Calculated properties

the gas-phase dissociation Mg(OiPr)2 → Mg(OiPr) + OiPr was studied in B2GP-PLYP-D3(BJ)//ωB97X-D3(BJ) (remark: not checked against measurements), where its bond dissociation energy D_0 equals 4.11 eV.
Within RPBE on rescaled r²SCAN geometries, a free-standing 0.94 nm thick (112) film of Al3Hf (space group I4/mmm, no. 139) (Al3Ti-type (D0₂₂), slab of 4 atomic layers) is found to have a DOS at E_F of 0.454 states/(eV atom).
The complex formed by titanium on the aluminum site and lithium on the aluminum site in wurtzite AlN (space group P6_3mc, no. 186) (charge -1, atom: Li with 4 N at 1.99 to 2.12 Å, part of the defect) was studied in HSE06 ΔSCF on r²SCAN geometries (remark: such values missed their lab check, which had only other elements), where its Li 1s BE shift referenced to the lithium-on-aluminum defect with charge -2 equals 0.64 eV.
Within DFT (PBEsol), a kink in the step along [1-10] on the (110) surface of Rh (space group Fm-3m, no. 225) (stepped and kinked (10 11 -2) surface, not reconstructed, inter-kink distance = 10.7 Å, terrace width = 9.9 Å, at the Rh site coordinated by 6 atoms within 3.20 Å) is found to have an outward displacement from the bulk position normal to the vicinal surface of -0.16 Å, an average change from bulk in the lengths of bonds to neighboring atoms of -2.9 % and an occupied d-band center relative to the Fermi level of -2.22 eV.
Within CCSD(T)//ωB97X-D3(BJ), the gas-phase dissociative ionization e⁻ + CuCp(OH) → Cu(OH) + Cp⁺ + 2 e⁻ (remark: not checked against measurements) is found to have a minimum energy thermochemically required for the reaction at 0 K of 10.65 eV.
Within r²SCAN ΔSCF, an O atom (neighbours Ga at 1.80 Å (which has 4 O), In at 2.07 Å (6 O), In at 2.20 Å (4 O); 2.87 Å from the defect) at an O vacancy with one H 2.6 Å away (charge -1; as H on metal; the missing O was bonded to 2 In and 1 Ga; the metals nearest to the vacant site are Ga at 1.6 Å, In at 1.9 Å, In at 2.0 Å, Ga at 3.6 Å and In at 3.7 Å) in amorphous InGaO_x (In/Ga = 1/1) (remark: not checked against measurements; a learned potential made the glass; metals trap two of the electrons, and in HSE06 such forms are almost never as stable as charge +1; without the cell's charged background, about 0.2 eV higher per unit of positive charge) is found to have an E_B(O 1s) − ⟨E_B(O 1s, defect-free film)⟩ of 0.15 eV.
Within r²SCAN with half a core hole, an O atom (neighbours Ga at 1.84 Å (which has 3 O), Zn at 1.98 Å (4 O), Zn at 2.01 Å (4 O), Zn at 2.26 Å (5 O); 2.86 Å from the defect) at an O vacancy (charge 0; the missing O was bonded to 2 Ga and 1 Zn; nearest metals Ga at 1.4 Å, Ga at 1.6 Å, Zn at 1.7 Å, Zn at 3.3 Å and Zn at 3.4 Å) in amorphous GaZnO_x (Ga/Zn = 1/5) (remark: such values missed their lab check; a learned potential made the glass) is found to have a defect-induced shift of the same atom's O K-edge onset of -0.62 eV and an O K-edge XANES centroid shift (same atom, with defect minus without) of -0.14 eV.
Within r2SCAN meta-GGA, the complex formed by a hydrogen interstitial defect and magnesium on the hafnium site in polar orthorhombic HfO2 (space group Pca2_1, no. 29) (charge -1, C1 symmetry, atom: the defect's H, with 1 O and 1 Hf as neighbours) is found to have an on-site force constant along the stiffest axis (all other atoms fixed) of 46.6 eV/Å², an on-site force constant along the intermediate principal axis (all other atoms fixed) of 2.83 eV/Å², a minimum principal value of the onsite force-constant tensor Φ_ii (all other atoms clamped) of 1.60 eV/Å² and a harmonic ZPE(H) − ZPE(D) of 90 meV.
Within r2SCAN meta-GGA, the complex formed by sulfur on the carbon site and oxygen on the carbon site in 4H-CSi (4H polytype, charge 0, C1 symmetry, local vibrational mode: the only one, an asymmetric Si-O-Si stretch) (remark: the structure may be metastable in r2SCAN) is found to have a mode frequency (harmonic) of 1025 1/cm and a harmonic vibrational frequency with ¹⁸O substituted for ¹⁶O at the defect O atom of 988 1/cm.
A C atom (in C2H4; bonded to 2 H and C, and to C of the surface) of reacted C2H4 (turned into C3H7 (with CH3 from the slab, on Si)) on Si(111) with CH3 chemisorbed on all top-layer Si atoms, one per atom (adsorbed at an areal density of 0.87/nm²) was studied in r²SCAN ΔSCF on r²SCAN+rVV10 geometries (remark: other products may be lower), where its BE(C 1s) relative to E_vac of the surface prior to adsorption (single-line experimental calibration) equals 288.93 eV.
the aqueous hydrolysis of the Si-O bond of the silicon cluster model SiH(SiH3)2-OH (3 additional explicit water molecules, pure water, associative mechanism) was studied in ωB97M-V/C-PCM//B3LYP-D4 (remark: this method missed its lab check; in ωB97M-V/SMD it lies below a neighboring minimum, so is no barrier from that side), where its ΔG_TS1 vs. isolated reactants (Si–O bond making plus 2 H transfers, T = 25 °C) equals 97.7 kJ mol⁻¹ and its Gibbs free energy of the second transition state (H transfer) relative to the separated reactants at 25 °C equals 93.6 kJ mol⁻¹.
Within r²SCAN+rVV10, a single Bi atom adsorbed on Ru(0001) (remark: this method missed its lab check on metal adatoms) is found to have an atomic adsorption energy with respect to the isolated atom (negative means binding) of -4.301 eV.
Within r²SCAN+rVV10, polar orthorhombic (Pca21) Hf0.5Zr0.5O2 with Al on 6.25% of the cation sites, Ti on 3.12% of the cation sites and compensating vacancies on 1.56% of the O sites (stress-free, one quasi-random Zr15Hf14Al2TiO63 cell, uniform polarization reversal with oxygen crossing the cation planes, through Pbcm) (remark: not checked against measurements) is found to have an activation barrier for ferroelectric switching of 140.0 meV per formula unit, an end-point energy difference of the switching path (final minus initial) at fixed dopant arrangement of 10.6 meV per formula unit and a spontaneous polarisation along c, taken as half the switched charge of 75.2 μC cm⁻².
A nickel interstitial defect in ordered AlSb0.75As0.25 (space group P-43m, no. 215) (atomically ordered alloy) was studied in HSE06 hybrid DFT (remark: a lower state may be missing; spin-orbit coupling matters here, and is left out; less sure for a partly filled d or f shell; this method missed its lab check), where its (0/+) charge transition level above the VBM equals 0.75 eV and its (0/+) charge transition level below the CBM equals 0.68 eV.
One H2 molecule in As2Se3 glass was studied in transition-state theory on PBE0-D3(BJ) on r²SCAN+rVV10 geometries (remark: not checked against measurements; a learned potential made the glass; uncertain by an order of magnitude or more; a real film may be far more permeable; in some cells a lower path may be missing, or the top is approximate, as no saddle converged), where its log10 P (P in mol m⁻¹ s⁻¹ Pa⁻¹, dilute gas, 25 °C, median of 5 cells) equals -20.7, its log10 P (P in mol m⁻¹ s⁻¹ Pa⁻¹, dilute gas, 200 °C, median of 5 cells) equals -17.7 and its log10 P (P in mol m⁻¹ s⁻¹ Pa⁻¹, dilute gas, 400 °C, median of 5 cells) equals -16.1.
the reaction Co(CH2CHCH2)(CO)3* → Co(CH2CHCH2)(CO)2* + CO* on Si-terminated CoSi2(111) precovered with 8.1 Cl per nm² (1.49 nm² cell) was studied in harmonic transition-state theory on RPBE//rev-vdW-DF2 (remark: the surface itself rearranges; the layer rearranges into a higher form than its reference, and a lower one may exist; the barrier may be far too high, as the top wasn't joined to the reactant; no saddle, as the path falls straight to the products; may be too fast, as any rise to the separated fragments isn't counted; the reactant is unbound in this method, so this means little), where its log10 of the forward rate constant in s⁻¹ at 200 °C equals -0.1, its log10 of the forward rate constant in s⁻¹ at 300 °C equals 1.9 and its log10 of the forward rate constant in s⁻¹ at 400 °C equals 3.3.